Calculated properties

Compound; Symmetry; Method; Result
V3Tc2Al; Cmmm, No. 65; r2SCAN; bulk modulus 198 GPa
Ir5Ge3; I4/mcm, No. 140; r2SCAN; volume 15.0 Å³/atom